Q: What does r2SCAN give for strontium rhodium iridium antimonide (Sr2RhIr3Sb4) [P-4m2, No. 115]?
A: The average atomic basin volume of strontium from Bader analysis is 18.4 Å^3, the average atomic basin volume of rhodium from Bader analysis is 21.4 Å^3, the average atomic basin volume of iridium from Bader analysis is 25.3 Å^3 and the average atomic basin volume of antimony from Bader analysis is 21.9 Å^3.

Q: What does r2SCAN give for the Mn-Ti-Ga compound Mn2TiGa [Fm-3m, No. 225]?
A: The average atomic basin volume of manganese from Bader analysis is 14.5 Å^3, the average atomic basin volume of titanium from Bader analysis is 11.3 Å^3 and the average atomic basin volume of gallium from Bader analysis is 16.7 Å^3.

Q: What does r²SCAN+rVV10 give for GaSiPS [P3m1, No. 156]?
A: The average atomic basin volume of gallium from Bader analysis is 14.6 Å^3, the average atomic basin volume of silicon from Bader analysis is 12.8 Å^3, the average atomic basin volume of phosphorus from Bader analysis is 30.2 Å^3 and the average atomic basin volume of sulfur from Bader analysis is 27.4 Å^3.

Q: What does r²SCAN+U give for calcium nickel fluoride (Ca2NiF6) [P4_2/mnm, No. 136]?
A: The average atomic basin volume of calcium from Bader analysis is 11.8 Å^3, the average atomic basin volume of nickel from Bader analysis is 9.1 Å^3 and the average atomic basin volume of fluorine from Bader analysis is 15.7 Å^3.

Q: What does r2SCAN give for the Hf-Ta-Rh compound Hf2TaRh5 [Pbam, No. 55]?
A: The average atomic basin volume of hafnium from Bader analysis is 12.2 Å^3, the average atomic basin volume of tantalum from Bader analysis is 12.8 Å^3 and the average atomic basin volume of rhodium from Bader analysis is 17.9 Å^3.

Task: estimate the r2SCAN result for Mg2PdSn [Pmmn].
Answer: average atomic basin volume of magnesium from Bader analysis 6.3 Å^3, average atomic basin volume of palladium from Bader analysis 29.5 Å^3 and average atomic basin volume of tin from Bader analysis 32.5 Å^3

Q: What does r2SCAN give for the Nb-Ni-Sn compound Nb2Ni2Sn [P4_2/mnm, No. 136]?
A: The average atomic basin volume of niobium from Bader analysis is 14.6 Å^3, the average atomic basin volume of nickel from Bader analysis is 13.7 Å^3 and the average atomic basin volume of tin from Bader analysis is 20.0 Å^3.

Task: estimate the r²SCAN+U result for AgCo(SeO4)2 [C2/m, No. 12].
Answer: average atomic basin volume of silver from Bader analysis 15.8 Å^3, average atomic basin volume of cobalt from Bader analysis 8.9 Å^3, average atomic basin volume of selenium from Bader analysis 8.5 Å^3 and average atomic basin volume of oxygen from Bader analysis 14.6 Å^3

Task: estimate the r²SCAN+rVV10 result for cesium beryllium zirconium bromide (Cs8BeZr6Br20) [Fm-3m, No. 225].
Answer: average atomic basin volume of cesium from Bader analysis 40.3 Å^3, average atomic basin volume of beryllium from Bader analysis 14.9 Å^3, average atomic basin volume of zirconium from Bader analysis 15.6 Å^3 and average atomic basin volume of bromine from Bader analysis 40.5 Å^3

Task: estimate the r2SCAN result for ZrNF [P21/c].
Answer: average atomic basin volume of zirconium from Bader analysis 10.8 Å^3, average atomic basin volume of nitrogen from Bader analysis 13.8 Å^3 and average atomic basin volume of fluorine from Bader analysis 13.4 Å^3

Task: estimate the r2SCAN result for barium cobalt uranium sulfide (BaCoUS3) [Cmcm, No. 63].
Answer: average atomic basin volume of barium from Bader analysis 26.0 Å^3, average atomic basin volume of cobalt from Bader analysis 13.2 Å^3, average atomic basin volume of uranium from Bader analysis 19.9 Å^3 and average atomic basin volume of sulfur from Bader analysis 26.5 Å^3

Task: estimate the r²SCAN+U result for barium manganese titanium oxide (Ba2MnTiO6) [Fm-3m, No. 225].
Answer: average atomic basin volume of barium from Bader analysis 19.6 Å^3, average atomic basin volume of manganese from Bader analysis 6.9 Å^3, average atomic basin volume of titanium from Bader analysis 7.0 Å^3 and average atomic basin volume of oxygen from Bader analysis 11.7 Å^3

Task: estimate the r2SCAN result for Ba6Si5N2 [Pmmn].
Answer: average atomic basin volume of barium from Bader analysis 29.7 Å^3, average atomic basin volume of silicon from Bader analysis 30.9 Å^3 and average atomic basin volume of nitrogen from Bader analysis 19.5 Å^3

Task: estimate the r2SCAN result for the Sc-Zn compound Sc2Zn3 [Cmcm, No. 63].
Answer: average atomic basin volume of scandium from Bader analysis 12.7 Å^3 and average atomic basin volume of zinc from Bader analysis 21.4 Å^3

Task: estimate the r2SCAN result for Sc5SbS4 [Immm, No. 71].
Answer: average atomic basin volume of scandium from Bader analysis 11.2 Å^3, average atomic basin volume of antimony from Bader analysis 33.6 Å^3 and average atomic basin volume of sulfur from Bader analysis 25.8 Å^3

Q: What does r2SCAN give for strontium magnesium cobalt hydride (SrMg2CoH8) [P-3m1, No. 164]?
A: The average atomic basin volume of strontium from Bader analysis is 18.8 Å^3, the average atomic basin volume of magnesium from Bader analysis is 5.4 Å^3, the average atomic basin volume of cobalt from Bader analysis is 11.4 Å^3 and the average atomic basin volume of hydrogen from Bader analysis is 9.0 Å^3.

Q: What does r²SCAN+rVV10 give for C7H5N4Tl [C2/c]?
A: The average atomic basin volume of thallium from Bader analysis is 29.2 Å^3, the average atomic basin volume of carbon from Bader analysis is 10.5 Å^3, the average atomic basin volume of nitrogen from Bader analysis is 13.0 Å^3 and the average atomic basin volume of hydrogen from Bader analysis is 6.9 Å^3.

Q: What does r2SCAN give for the Y-Pd-Cu compound YPd7Cu5 [Imm2, No. 44]?
A: The average atomic basin volume of yttrium from Bader analysis is 14.4 Å^3, the average atomic basin volume of palladium from Bader analysis is 16.8 Å^3 and the average atomic basin volume of copper from Bader analysis is 11.5 Å^3.

Task: estimate the r²SCAN+U result for CaCuP2O7 [P-1, No. 2].
Answer: average atomic basin volume of calcium from Bader analysis 12.0 Å^3, average atomic basin volume of copper from Bader analysis 10.2 Å^3, average atomic basin volume of phosphorus from Bader analysis 2.8 Å^3 and average atomic basin volume of oxygen from Bader analysis 14.2 Å^3

Task: estimate the r²SCAN+rVV10 result for C8H2Ag5N5O9 [P-1].
Answer: average atomic basin volume of silver from Bader analysis 18.7 Å^3, average atomic basin volume of carbon from Bader analysis 10.3 Å^3, average atomic basin volume of oxygen from Bader analysis 13.4 Å^3, average atomic basin volume of nitrogen from Bader analysis 7.8 Å^3 and average atomic basin volume of hydrogen from Bader analysis 4.9 Å^3

Q: What does r2SCAN give for Y6PS5 [C2/m, No. 12]?
A: The average atomic basin volume of yttrium from Bader analysis is 15.2 Å^3, the average atomic basin volume of phosphorus from Bader analysis is 29.4 Å^3 and the average atomic basin volume of sulfur from Bader analysis is 27.3 Å^3.

Q: What does r2SCAN give for barium silver tungsten oxide (BaAgW2O8) [P-1, No. 2]?
A: The average atomic basin volume of silver from Bader analysis is 18.2 Å^3, the average atomic basin volume of barium from Bader analysis is 26.0 Å^3, the average atomic basin volume of tungsten from Bader analysis is 9.3 Å^3 and the average atomic basin volume of oxygen from Bader analysis is 15.1 Å^3.

Task: estimate the r2SCAN result for LaNiRhGaP [P4/nmm, No. 129].
Answer: average atomic basin volume of lanthanum from Bader analysis 19.9 Å^3, average atomic basin volume of nickel from Bader analysis 12.3 Å^3, average atomic basin volume of rhodium from Bader analysis 20.6 Å^3, average atomic basin volume of gallium from Bader analysis 14.8 Å^3 and average atomic basin volume of phosphorus from Bader analysis 17.5 Å^3

Q: What does r2SCAN give for the Zr-Ga-Al compound Zr5Ga2Al [I4/mcm, No. 140]?
A: The average atomic basin volume of zirconium from Bader analysis is 18.6 Å^3, the average atomic basin volume of gallium from Bader analysis is 23.1 Å^3 and the average atomic basin volume of aluminum from Bader analysis is 26.5 Å^3.

Task: estimate the r2SCAN result for Al6Am4O12Te [I-43m, No. 217].
Answer: average atomic basin volume of aluminum from Bader analysis 3.5 Å^3, average atomic basin volume of americium from Bader analysis 26.0 Å^3, average atomic basin volume of oxygen from Bader analysis 18.6 Å^3 and average atomic basin volume of tellurium from Bader analysis 61.9 Å^3

Q: What does r2SCAN give for LaAgSbF [P4/nmm]?
A: The average atomic basin volume of lanthanum from Bader analysis is 21.2 Å^3, the average atomic basin volume of silver from Bader analysis is 20.2 Å^3, the average atomic basin volume of antimony from Bader analysis is 31.2 Å^3 and the average atomic basin volume of fluorine from Bader analysis is 13.2 Å^3.

Task: estimate the r²SCAN+rVV10 result for rubidium magnesium bromide (Rb3MgBr5) [I4/mcm, No. 140].
Answer: average atomic basin volume of rubidium from Bader analysis 28.5 Å^3, average atomic basin volume of magnesium from Bader analysis 6.2 Å^3 and average atomic basin volume of bromine from Bader analysis 43.7 Å^3

Task: estimate the r²SCAN+U result for cobalt gallium chromium oxide (CoGaCrO4) [P4_122, No. 91].
Answer: average atomic basin volume of cobalt from Bader analysis 8.6 Å^3, average atomic basin volume of gallium from Bader analysis 8.8 Å^3, average atomic basin volume of chromium from Bader analysis 7.5 Å^3 and average atomic basin volume of oxygen from Bader analysis 11.7 Å^3

Q: What does r2SCAN give for Na4B2O5 [C2/c]?
A: The average atomic basin volume of sodium from Bader analysis is 8.4 Å^3, the average atomic basin volume of boron from Bader analysis is 1.6 Å^3 and the average atomic basin volume of oxygen from Bader analysis is 17.2 Å^3.

Q: What does r²SCAN+rVV10 give for calcium triflate (CaC2S2O6F6) [R-3, No. 148]?
A: The average atomic basin volume of calcium from Bader analysis is 11.9 Å^3, the average atomic basin volume of carbon from Bader analysis is 3.2 Å^3, the average atomic basin volume of sulfur from Bader analysis is 4.9 Å^3, the average atomic basin volume of oxygen from Bader analysis is 18.1 Å^3 and the average atomic basin volume of fluorine from Bader analysis is 15.9 Å^3.

Q: What does r2SCAN give for CaMgGe2S6 [C2/c, No. 15]?
A: The average atomic basin volume of calcium from Bader analysis is 13.3 Å^3, the average atomic basin volume of magnesium from Bader analysis is 6.2 Å^3, the average atomic basin volume of germanium from Bader analysis is 13.2 Å^3 and the average atomic basin volume of sulfur from Bader analysis is 30.2 Å^3.

Task: estimate the r2SCAN result for lithium calcium tin nitride (LiCaSnN) [I4mm, No. 107].
Answer: average atomic basin volume of lithium from Bader analysis 3.6 Å^3, average atomic basin volume of calcium from Bader analysis 13.0 Å^3, average atomic basin volume of tin from Bader analysis 34.4 Å^3 and average atomic basin volume of nitrogen from Bader analysis 18.8 Å^3